{"compound": "H-decorated O vacancy near the interface of amorphous HfO2 on amorphous SiO2", "system": "0.3 Å into the a-HfO2 from interface 1", "method": "DFT (r2SCAN)", "remark": "one site in one model; the passivant doesn't stay bonded at the defect; includes a wider rearrangement of the stack; the same calculation in HSE06 missed its lab check", "transition level above valence band of amorphous HfO2 (+3/+1) [eV]": 1.66}
{"compound": "interstitial H near the interface of amorphous HfO2 on amorphous Al2O3", "system": "2.3 Å into the amorphous HfO2 from interface 2, bonded to 1 O at charge +1, bonded to 2 Hf at charge -1", "method": "hybrid DFT (HSE06)", "remark": "one site in one model; its depth differs with its charge; this method missed its lab check", "transition level above valence band of amorphous HfO2 (+1/-1) [eV]": 3.78, "transition level below conduction band of amorphous HfO2 (+1/-1) [eV]": 1.77, "transition level above valence band of amorphous Al2O3 (+1/-1) [eV]": 3.53, "transition level below conduction band of amorphous Al2O3 (+1/-1) [eV]": 1.91}